Simulation summary

Formula & Symmetry & Theory & Single-crystal elastic constant C11 [GPa] & Single-crystal elastic constant C12 [GPa] & Single-crystal elastic constant C13 [GPa] & Single-crystal elastic constant C33 [GPa] & Single-crystal elastic constant C44 [GPa] & Single-crystal elastic constant C14 [GPa] \\
\hline
Sr3Ca2Mg4 & P-3m1 & DFT-r2SCAN & 39.1 & 14.7 & 8.4 & 43.4 & 8.2 & -6.2 \\